DFT results

crystal & space group & case & theory & remark & computed VBM–CBM gap [eV] \\
\hline
MnIrB4 & Pmm2 & (110) surface, 9.7 Å film & PBE & doubtful & 0.00 \\